* (0001) face of hexagonal-phase La₂O₃ after hydroxylation, with OH at an areal density of 10.0 nm⁻², surface O atom (bonded to H and 2 La, and to Hf of the adsorbate; 0.1 Å above the adsorbate-free surface's top heavy atom) beside the adsorbed product of the step O-H* + Hf(NMe2)4 → O-Hf(NMe2)3* + HNMe2, coverage 0.83 per nm²: PBEsol ΔSCF on r2SCAN+rVV10 geometries (remark: its lab check passed, but had no case like this; one of several forms of this termination; the surface is metastable, as it has a lower form; the substrate's O line converged slowly; the product may have lower forms; a little less sure, as it converged slowly) XPS chemical shift of O 1s from the substrate component 2.48 eV
* amorphous indium gallium zinc oxide with an atomic ratio of In:Ga:Zn = 1:3:2, O atom (bonded to 2 In and 1 Ga; 3.90 Å from the defect) at interstitial H (charge +1; as a hydroxyl; nearest metals Zn at 2.4 Å, Zn at 2.5 Å, In at 2.6 Å, Zn at 2.7 Å and Zn at 3.0 Å): r²SCAN (remark: such values missed their lab check; a learned potential made the glass) ¹⁷O QCC (C_Q) 4.79 MHz, asymmetry ηQ of the quadrupole coupling tensor 0.48
* S at the fcc Rh Σ5 (210)[001] symmetric tilt GB, one solute atom per 0.81 nm²: RPBE (remark: the same calculation in r2SCAN missed its lab check) solute segregation energy to the lowest-energy site from a substitutional site in bulk Rh (negative if bound) -1.66 eV
* HF₂⁻-induced Si–H bond rupture in Si(SiH₃)F₂-H (a molecular model of silicon) in aqueous media, 3 further explicit waters, etchant at 1 mol/L, associative path: LC-ωPBE-D3(BJ)/SMD//B3LYP-D4 (remark: this method missed its lab check) ΔG of the reactant complex vs. separated reactants (25 °C) 18.2 kJ mol⁻¹, free energy of the Si–F bond-forming transition state TS1 relative to the isolated reactants at 25 °C 19.2 kJ mol⁻¹, ΔG for forming the first intermediate, an adduct, from the separate reactants at 25 °C -0.7 kJ mol⁻¹, Gibbs free energy ΔG at 25 °C of the second transition state, in which the Si–F bond forms and hydrogen is transferred, referenced to infinitely separated reactants 31.4 kJ mol⁻¹, second-intermediate free energy referenced to the free reactants (adduct, 25 °C) 30.2 kJ mol⁻¹, Gibbs energy of the third transition state relative to the separated reactants (Si-H breaks and H transfer, 25 °C) 40.2 kJ/mol
* α-cristobalite SiO2(101) with 4.9 single silanols per nm², reaction O-H* + SiMe3Cl → O-SiMe2Cl* + CH4 (first ligand exchange), 1.63 nm² cell: ωB97M-V//r2SCAN+rVV10 with a CCSD(T) cluster correction (remark: r2SCAN+rVV10 missed its lab check on barriers; a lower path may exist; other bonds change too) barrier height referenced to the adsorbed state 2.07 eV, ΔETS with reactants at infinite separation as reference 1.52 eV, reverse barrier height with respect to the products in their adsorbed state 3.20 eV, maximum uphill energy along the full pathway through desorption, from any state to any later one 2.07 eV
* amorphous indium gallium zinc oxide with an atomic ratio of In:Ga:Zn = 1:1:2, Zn atom (with a share of the trapped electrons; neighbours O at 2.00, 2.18 and 2.19 Å; nearest metal In at 2.56 Å; 1.62 Å from the defect) at an O vacancy holding one H (charge -1; as H on metal; the missing O was bonded to 1 In and 2 Zn; nearest metals Zn at 1.6 Å, Zn at 1.9 Å, In at 2.0 Å, Zn at 3.0 Å and Zn at 3.1 Å): HSE06 on r2SCAN geometries (remark: such values missed their lab check; a learned potential made the glass; it may ionize in a larger cell; metals trap two of the electrons, and in HSE06 such forms are almost never as stable as charge +1) C_Q(⁶⁷Zn) -23.9 MHz, asymmetry ηQ of the quadrupole coupling tensor 0.76
* F-covered Mo(100) at a coverage of 2.5 F atoms/nm², starting from the clean surface, reaction F(g) → F(surface), 0.79 nm² cell: RPBE//r2SCAN+rVV10 (remark: r2SCAN+rVV10 missed its lab check; a rebuilt layer, which a real surface needn't reach; r2SCAN+rVV10's magnetism here may be an artefact) ΔEr averaged over coverage from 0 to this value -4.98 eV
* RP Sr₅Ti₄O₁₃, (001) film clamped to the lattice of SrMoO3, space group Cmc21, the ideal Ruddlesden-Popper cell's axes a ≤ b: PBEsol (remark: not checked against measurements) unit cell parameter a 3.951 Å, unit-cell edge length b 3.951 Å, lattice parameter c 35.363 Å, cell volume divided by the number of formula units 276.03 Å³, mean octahedron–anion–octahedron bond angle 171.6 deg
* ClF₃ on O-terminated TiN(111), with 1 ML O in the next-layer N sites and 1/3 of the O atoms capped by H, coverage 1.08 per nm², reacted: split into Cl (on Ti), 2 × F (on Ti) and HF (with H from the surface, unbound), 3 Cl-F bonds opened: r2SCAN+rVV10 (remark: an idealized termination) nonlocal dispersion contribution to the adsorption energy -0.11 eV
* gas-phase dissociation Zn(OEt)2⁺ → Zn(OEt)⁺ + OEt: ωB97M-V//ωB97X-D3(BJ) (remark: not checked against measurements; a structure keeps a stray imaginary mode) dissociation energy D_0 2.53 eV
* single copper atom on the (110) face of aluminum: r2SCAN+rVV10 (remark: this method missed its lab check on barriers; the adatom is metastable, as it's lower once it enters or rearranges the surface) ΔE_hop, easy direction 0.579 eV, activation energy for adatom hopping in the second easiest direction 1.336 eV, Ea (exchange mechanism, adatom with surface atom) 0.495 eV
* amorphous AlOF, ligand transfer F* + AlCl(CH3)2 → CH3* + AlFCl(CH3), which hands CH3 to a top Al atom (originally bonded to 4 F and 2 O), 1.39 nm² cell: ωB97M-V//r2SCAN+rVV10 (remark: r2SCAN+rVV10 missed its lab check on barriers; a higher saddle may lie on the way; a lower path may exist; one site of one small amorphous model; the barrier may be largely the molecule's release from another site; the starting site has a lower form) saddle-point energy relative to the separated reactants 0.23 eV, energy barrier of the back reaction from the adsorbed products 2.14 eV, effective activation energy Ea,eff (largest uphill climb from any state to a later one, desorption included) 2.22 eV
* wurtzite ZnO (space group P63mc), Al on Zn's site, charge +1, no free-carrier scattering, averaged over directions: r2SCAN + T-matrix and Boltzmann transport (remark: this method missed its lab check on dopants that give free carriers; the defect's scattering is probably a little low) number density of defects degrading the 300 K lattice thermal conductivity by 10% 5e+19 cm⁻³, number density of defects degrading the 300 K lattice thermal conductivity by 50% 6.5e+20 cm⁻³
* amorphous In₂O₃, In atom (bonded to 6 O; 2.90 Å from the defect) at interstitial H (charge -1; as a hydroxyl; nearest metals In at 2.6 Å, In at 2.7 Å, In at 2.8 Å, In at 2.9 Å and In at 3.0 Å): LAK on r2SCAN geometries (remark: such values missed their lab check, which had only other elements; a learned potential made the glass; metals trap two of the electrons, and in HSE06 such forms are almost never as stable as charge +1; includes a lasting rearrangement of the glass; the sign means little, as η is near 1) ¹¹⁵In quadrupolar coupling constant C_Q 186 MHz
* gas-phase reaction [InMe2(NMe2)]2 → 2 InMe2(NMe2): ωB97M-V//PBE0-D3(BJ) (remark: not checked against measurements) enthalpy of dissociation at 298 K 205.4 kJ mol⁻¹, Gibbs free energy of reaction at 298 K and 1 bar 143 kJ mol⁻¹, Gibbs free energy of reaction at 500 K and 1 bar 101 kJ mol⁻¹, Gibbs free energy of reaction at 700 K and 1 bar 61 kJ mol⁻¹
* Co substituting for Ru at the Σ3 (111)[1-10] symmetric tilt grain boundary in CsCl-type RuAl, one solute atom per 0.62 nm²: RPBE (remark: not checked against measurements) solute segregation energy to the energetically preferred site from a substitutional site in bulk RuAl (negative if bound) -0.09 eV